DFT results

the Ti-Ir-Al compound TiIr₅Al₄ [P4/mmm] was studied in r2SCAN, where its ε_2^inter(0.5 eV) equals 53, its ε_2^inter(0.75 eV) equals 21, its ε_2^inter(1 eV) equals 17, its ε_2^inter(1.25 eV) equals 23, its ε_2^inter(1.5 eV) equals 17 and its ε_2^inter(2 eV) equals 14.